Computed values

InV5O8 (space group C2/m, #12) by r²SCAN -> formation energy -2.38 eV/atom
LaBi5Se4S4 (space group R-3m) by r²SCAN+rVV10 -> formation energy -0.63 eV/atom
Y2Zr5O13 (space group P-1, #2) by r²SCAN -> formation energy -3.79 eV/atom
ScTaW2C4 (space group P63mc) by r²SCAN -> bulk modulus 313 GPa
Ba3VSe5 (space group P63/mcm, #193) by r²SCAN+rVV10 (remark: the magnetic order is undecided) -> magnetic moment 0.26 μB/atom
La3SmNi4 (10-1) surface (space group Pm, #6), treated as non-magnetic by r²SCAN -> surface energy 0.96 J/m2
In6Ga7SbP14 (space group R3, #146) by r²SCANh -> formation energy -0.34 eV/atom
CuSb31O48 (space group P1, #1) by r²SCANh -> magnetic moment 0.00 μB/atom
B2AsP (space group Cmmm, #65) by r²SCAN+rVV10 -> density 3.99 g/cm³, energy above competing phases 161 meV/atom, cohesive energy 4.95 eV/atom
Sr2ZnGaAsO3 (space group P4/nmm, #129) by HSE06 -> calculated band gap 0.95 eV
RaAc11Sb4Te8 (space group P4/mmm) by r²SCAN+rVV10 -> volume 38.3 Å³/atom
Ni2SiP3 (space group P21) by r²SCAN -> volume 13.7 Å³/atom
PbNi19O20 (001) surface (space group P4/nmm, #129) by r²SCAN+U -> surface energy 0.12 J/m2
LaPt2Si2 (space group P4/nmm, #129) by r²SCAN -> magnetic moment 0.00 μB/atom
Al2SbAs (110) surface (space group Pmn21, #31) by r²SCAN+rVV10 -> ionization potential 5.32 eV
Ba2TeSe (space group R-3m, #166) by HSE06 -> calculated least direct gap 2.75 eV, calculated band gap with spin-orbit coupling 2.13 eV